Simulation summary

Compound	Symmetry	Case	Theory	Remark	Ratio to the bulk's conductivity (at the same constant relaxation time)
RuAl	Pm-3m, #221	freestanding (111) thin film (t = 0.43 nm), 5 atomic layers, both faces Al-terminated, 300 K, current along [10-1]	PBEsol + non-self-consistent spin-orbit coupling on rescaled r2SCAN geometries	not checked against measurements; functionals differ widely on its moments	0.295